DFT results

Formula, System, Theory, Remark, Result
GaMe3 adsorbed on bare amorphous Al2O3, associative (non-dissociative) adsorption at 0.90 nm⁻², r2SCAN+rVV10, "not checked against measurements; partly dissociated, with a bond stretched by over 18%; one small patch, and a learned potential made the glass; at best metastable, as a reacted form is lower in r2SCAN+rVV10", E_ads (negative for stable adsorption) -1.92 eV
H2 adspecies on the Al termination of NiAl(100), -, RPBE//rev-vdW-DF2, the same calculation in rev-vdW-DF2 missed its lab check, adsorption energy (negative values indicate binding) 0.00 eV
NH3 adsorbed on Ru(10-15) precovered with 1.2 dmbd per nm², "1.69 nm² cell, dmbd: 2,3-dimethylbutadiene", RPBE//rev-vdW-DF2, the same calculation in rev-vdW-DF2 missed its lab check on clean surfaces, adsorption energy (negative values indicate binding) -0.70 eV
additional F atom adsorbed on the Si-terminated (110) surface of Mo3Si carrying 8.9 preadsorbed F per nm², A = 1.35 nm², r2SCAN+rVV10//rev-vdW-DF2, the same calculation in rev-vdW-DF2 missed its lab check on clean surfaces; the surface itself rearranges, adsorption energy (negative values indicate binding) -4.84 eV; coverage-induced change in adsorption energy from the clean surface (positive if weaker) 0.07 eV